Computed values

1. reaction Ti(CH3)2Cp2* → Ti(CH3)2(Cp)* + (Cp)* on Si-terminated C54-TiSi2(111) precovered with 8.8 Si per nm², 1.82 nm² cell: harmonic transition-state theory on r2SCAN+rVV10//rev-vdW-DF2 (remark: the same calculation in rev-vdW-DF2 missed its lab check on clean surfaces' barriers; the search may have missed a lower arrangement of the layer; may be too fast, as any rise to the separated fragments isn't counted) log10 of the reaction probability per incident gas molecule at 300 °C -9.4
2. HCOOH* → COOH* + H* on Ru(0001) already carrying 5.9 × 10¹⁴ Cl adatoms/cm², 1.02 nm² cell: harmonic transition-state theory on RPBE//rev-vdW-DF2 (remark: any barrier to entering the layer is left out) log10 of the probability of reaction per impinging gas molecule at 300 °C, provided the layer does not block it -11.5